MnNiZn₆ [#225]; MACE-MPA-0 (machine-learned potential) (remark: not the ground state); longitudinal speed of sound in a polycrystal: 4.507 km/s; transverse speed of sound in a polycrystal: 2.345 km/s; elastic Debye temperature: 327.4 K
CrRuIr₂ [#123], on the lattice of NbRuIr2; DFT-PBEsol; longitudinal speed of sound in a polycrystal: 5.281 km/s; transverse speed of sound in a polycrystal: 3.296 km/s; elastic Debye temperature: 443.5 K
MnSe [#194]; DFT (LDA) (remark: not the ground state); longitudinal speed of sound in a polycrystal: 4.012 km/s; transverse speed of sound in a polycrystal: 2.382 km/s; elastic Debye temperature: 305.2 K [observed: MnSe (cubic, Fm-3m): Debye temperature 360 K]
NbO2 [Fm-3m]; DFT-PBEsol; longitudinal speed of sound in a polycrystal: 7.373 km/s; transverse speed of sound in a polycrystal: 3.087 km/s; elastic Debye temperature: 481.3 K [observed: NbO2 (low-temperature phase (distorted rutile), I41/a): Debye temperature 596 K (from elastic constants); NbO2 (tetragonal, I41/a): longitudinal speed of sound 7.832 km/s (296 K, Hill average from single-crystal constants, ultrasonic pulse), transverse speed of sound 4.069 km/s (298 K, Hill average from single-crystal constants, ultrasonic pulse)]
zinc-blende MgSe [#216]; PET-MAD-S 1.6 (machine-learned potential); longitudinal speed of sound in a polycrystal: 4.653 km/s; transverse speed of sound in a polycrystal: 2.315 km/s; elastic Debye temperature: 259.8 K
Tl₂TeCl₄I₂ [#87]; DFT-PBEsol (remark: doubtful); longitudinal speed of sound in a polycrystal: 2.071 km/s; transverse speed of sound in a polycrystal: 1.115 km/s; elastic Debye temperature: 117.0 K
MgV3N [Pm-3m], on the lattice of MgTi3N; PET-OMat-S (machine-learned potential); longitudinal speed of sound in a polycrystal: 6.114 km/s; transverse speed of sound in a polycrystal: 1.766 km/s; elastic Debye temperature: 244.3 K
Ir₇Hg [#225], on the lattice of Ir7In; DFT-r2SCAN; longitudinal speed of sound in a polycrystal: 5.088 km/s; transverse speed of sound in a polycrystal: 2.771 km/s; elastic Debye temperature: 374.6 K
hexagonal close-packed Al; DFT-r2SCAN; longitudinal speed of sound in a polycrystal: 6.777 km/s; transverse speed of sound in a polycrystal: 3.271 km/s; elastic Debye temperature: 434.2 K [observed: Al (Fm-3m): longitudinal speed of sound 6374 m/s (isotropic, derived from tabulated elastic moduli); Al (fcc, Fm-3m): Debye temperature 398 K; Al (phase not stated): transverse speed of sound 3040 m/s (polycrystal, 293 K, isotropic, unbounded solid)]
Ni₂AgPb [#123]; DFT-r2SCAN; longitudinal speed of sound in a polycrystal: 3.853 km/s; transverse speed of sound in a polycrystal: 1.675 km/s; elastic Debye temperature: 226.9 K
antiperovskite Y3TlC [Pm-3m]; DFT-r2SCAN; longitudinal speed of sound in a polycrystal: 5.116 km/s; transverse speed of sound in a polycrystal: 3.227 km/s; elastic Debye temperature: 368.2 K
In2Ga3P5 [Imm2]; DFT-PBEsol; longitudinal speed of sound in a polycrystal: 5.464 km/s; transverse speed of sound in a polycrystal: 3.099 km/s; elastic Debye temperature: 365.6 K